Calculated properties

Ba₃GeMgN₄ [Pnna], (100) surface plane, terminated by 2 Ba over 2 N and 2 N
functional: r2SCAN meta-GGA
remark: The ionisation energy lies outside the usual range, so it may be wrong
surface energy: 0.89 J/m²

fcc Fe [Fm-3m], (110) surface, ending in Fe over Fe
functional: r2SCAN meta-GGA
surface energy: 2.38 J/m²
observed: Fe (γ, Fm-3m): mean surface energy = 2.15 J/m² (high temperature, printed temperature unit doubtful)

Ag₂F₈PdSn [P-1], (110) surface plane, terminated by F over F and F
functional: r2SCAN meta-GGA
surface energy: 0.13 J/m²

type-I clathrate Si [Pm-3n], (100) surface, ending in half a plane of Si over 2 Si
functional: r2SCAN meta-GGA
surface energy: 1.29 J/m²
observed: Si (diamond, Fd-3m): surface energy = 1.36 J/m² (single crystal, (100) face)

BaSnZn [P6₃/mmc], (0001) surface plane, terminated by a half layer of Ba over ZnSn
functional: r2SCAN meta-GGA
surface energy: 0.75 J/m²

fergusonite lanthanum niobate, (11-1) surface plane, terminated by O over La
functional: r2SCAN meta-GGA
surface energy: 1.04 J/m²

Cr₂NiSe₄ [C2/m], (40-1) surface plane, terminated by Se over Cr, Se and Ni
functional: r2SCAN meta-GGA
surface energy: 0.66 J/m²

Mo₂Ni₃O₁₁Te [C2/m], (11-1) surface plane, terminated by O over O and O
functional: r2SCAN+U
surface energy: 0.56 J/m²

U2Co2In [P4/mbm], (100) surface, ending in U over Co
functional: r2SCAN meta-GGA
surface energy: 1.52 J/m²

BaS₄Tb₂ [Pnma], (100) surface plane, terminated by Ba over S
functional: r2SCAN+rVV10
surface energy: 0.82 J/m²

triclinic rubidium niobate, (001) surface plane, terminated by a half layer of Rb over Rb and O
functional: r2SCAN meta-GGA
surface energy: 0.32 J/m²

Ba₂BiGaP [P2₁/m], (001) surface plane, terminated by Ba over Bi
functional: r2SCAN+rVV10
surface energy: 0.52 J/m²

lanthanum dicyanamide [Cmcm], (001) surface plane, terminated by N over 2 C
functional: r2SCAN meta-GGA
surface energy: 0.10 J/m²

TaMoC [P4/nmm], (100) surface, ending in TaMoC over TaMoC
functional: r2SCAN meta-GGA
surface energy: 3.32 J/m²

O₆Si₂W [C2/c], (11-1) surface plane, terminated by O over Si
functional: r2SCAN+U
surface energy: 0.95 J/m²

silver lanthanum tungstate [C2/m], (010) surface plane, terminated by La over 2 O and W
functional: r2SCAN meta-GGA
surface energy: 0.83 J/m²